| Formula | System | Functional | Remark | Result |
|---|---|---|---|---|
| P21/c monoclinic phase of ZrO2 with Y dopants on 12.5% of cation sites and Ta co-dopants on 12.5% | zero pressure, one Zr24Y4Ta4O64 SQS | HSE06 on r2SCAN+rVV10 geometries | not checked against measurements | calculated energy gap (counting any defect levels) 4.98 eV |
| polar orthorhombic (Pca21) ZrO2 with Ca on 3.12% of the cation sites and Mo on 3.12% of the cation sites | stress-free, one quasi-random Zr30CaMoO64 cell, uniform polarization reversal with the polar and spacer layers swapping roles | HSE06 on r2SCAN+rVV10 geometries | - | calculated energy gap (at the transition state) 3.42 eV |
| anatase cell of 8 TiO2 units with aluminum replacing 1 of the titanium atoms and 1 H in the interstices | most stable arrangement identified, P1 cell fully relaxed at 0 GPa | r2SCAN+rVV10 | not checked against measurements | calculated energy gap 2.51 eV |
| tetragonal (P42/nmc) ZrO2 with Ca on 3.12% of the cation sites, compensating vacancies on 1.56% of the O sites and uncompensated vacancies on 3.12% of the O sites | stress-free, one quasi-random Zr31CaO61 cell | HSE06 | not checked against measurements | calculated energy gap (counting any defect levels) 1.78 eV |
| (Li, Nb)-codoped w-GaN with Li on 8.33% and Nb on 8.33% of cation sites | stress-free, single Ga40Li4Nb4N48 special quasirandom structure, collective polarization reversal through the hexagonal-BN-like intermediate | HSE06 on r2SCAN+rVV10 geometries | - | calculated energy gap (at the transition state) 1.71 eV |
| P21/c monoclinic phase of Hf0.5Zr0.5O2 with Ga dopants at 6.25% of cation sites and charge-neutralizing O vacancies at 1.56% of sites | in-plane lattice fixed to the polar phase's (001) plane at +1% biaxial strain, most stable orientation of this phase, one Hf15Zr15Ga2O63 special quasirandom structure | r2SCAN+rVV10 | not checked against measurements | calculated energy gap (counting any defect levels) 4.22 eV |
| polar orthorhombic (Pca21) ZrO2 with Si on 6.25% of the cation sites | (111) film at -1% biaxial strain, one quasi-random Zr30Si2O64 cell, uniform polarization reversal with oxygen crossing the cation planes, through Pbcm | HSE06 on r2SCAN+rVV10 geometries | - | calculated energy gap (at the transition state) 5.36 eV |
| N-doped monoclinic ZrO2 (P21/c) with N on 3.12% of anion sites and charge-compensating vacancies on 1.56% of O sites | lattice-matched to the (001) plane of the polar phase at +2% biaxial strain, in its own lowest-energy orientation, Zr32O61N2 supercell | LDA | not checked against measurements | calculated energy gap (counting any defect levels) 3.37 eV |
| Ruddlesden–Popper (RP) compound Ca3Ti2O7 | (001) film at -2% biaxial strain, space group Cmc21 | DD-PBE0 on r2SCAN+rVV10 geometries | not checked against measurements | calculated energy gap 4.26 eV |
| Ruddlesden–Popper (RP) compound Ba2HfO4 | (001)-oriented film under 0% biaxial strain, space group I4/mmm | r2SCAN+rVV10 | not checked against measurements | calculated energy gap 3.77 eV |
| polar orthorhombic (Pca21) ZrO2 with Y on 6.25% of the cation sites and compensating vacancies on 1.56% of the O sites | clamped to the polar phase's (001) plane at -2% biaxial strain, in its own lowest orientation, one quasi-random Zr30Y2O63 cell | PBEsol | not checked against measurements | calculated energy gap (counting any defect levels) 3.37 eV |
| P21/c monoclinic phase of HfO2 with Sc dopants at 6.25% of cation sites and charge-neutralizing O vacancies at 1.56% of sites | zero pressure, one Hf30Sc2O63 SQS | r2SCAN | not checked against measurements | calculated energy gap (counting any defect levels) 4.11 eV |
| polar Pca2₁ phase of Hf0.5Zr0.5O2 with 6.25 cat.% Fe and compensating vacancies on 1.56% of O sites | zero pressure, one Hf15Zr15Fe2O63 SQS | r2SCAN+rVV10 | not checked against measurements | calculated energy gap (counting any defect levels) 1.91 eV |
| anion-substituted WZ Al0.67Sc0.33N ([P] = 8.33% of anions) | zero pressure, one Al32Sc16P4N44 SQS | HSE06 on r2SCAN+rVV10 geometries | this method missed its lab check | calculated energy gap (counting any defect levels) 2.90 eV |
| (Zn, Si) co-doped layered hexagonal GaN with 16.7% Zn and 16.7% Si on the cation sites, layers held flat | zero pressure, one Ga32Zn8Si8N48 SQS | HSE06 on r2SCAN+rVV10 geometries | this method missed its lab check | calculated energy gap (counting any defect levels) 2.55 eV |
| Sc-doped rocksalt AlN with 37.5% of the cation sites substituted | zero pressure, one Al30Sc18N48 SQS | HSE06 on r2SCAN+rVV10 geometries | this method missed its lab check | calculated energy gap (counting any defect levels) 2.33 eV |